{"compound": "one Cr atom on a perfect, vacancy-free 1H-WSe2 ML sheet (freestanding)", "method": "rev-vdW-DF2 on r2SCAN+rVV10 geometries", "remark": "the same calculation in r2SCAN+rVV10 missed its lab check", "−ΔE_ads at the most stable site, relative to the free atom [eV]": 0.89, "penetration transition-state energy vs. free atom [eV]": 1.11}
{"compound": "CuAl2", "space_group": "I4/mcm", "system": "interstitial C paired with Ti substituting for Al, θ phase structure, 96-site supercell, 2.07 Å apart, sharing 3 host neighbours, C beside 4 Al", "method": "RPBE on rescaled r2SCAN geometries", "remark": "not checked against measurements; the interaction reaches far, so further shells and periodic images may matter; may not be converged with the k-mesh", "binding energy (positive for attraction) [eV]": 0.099}